| compound | system | theory | remark | greatest depth of the Cl (below the host's highest atom, negative above it) [Å] | closest approach of the projectile to any H atom [Å] | closest approach of the projectile to any N atom [Å] | closest approach of the projectile to any Si atom [Å] |
|---|---|---|---|---|---|---|---|
| rearranged a-Si₃N₄ slab with NH₂ and NH species | one impact of a neutral 5 eV Cl atom, incident along the normal, aimed at a point 0.1 Å from the highest Si atom, on a line that passes 0.60 Å from H 0.7 Å above the top and 0.66 Å from N at the top, slab at 0 K | r2SCAN molecular dynamics | one trajectory, not a mean; a learned potential made the glass | 0.39 | 1.48 | 2.00 | 1.94 |